{"compound": "a shorted capacitor of polar (Pca21) Hf0.5Zr0.5O2 (111) between Ru(0001) electrodes", "system": "6 cation planes thick, ordered alloy, hcp Ru strained to fit the film, abrupt single-domain model, polarization counted from cubic fluorite, polarized from bottom to top, with one added H atom just under cation plane 6 from the bottom (by its place in the cubic fluorite), one per 45 Å², neutral cell", "method": "LDA on r²SCAN+rVV10 geometries", "remark": "not checked against measurements", "formation energy of the added H (relative to H2 at 0 K, uncorrected) [eV]": 0.19}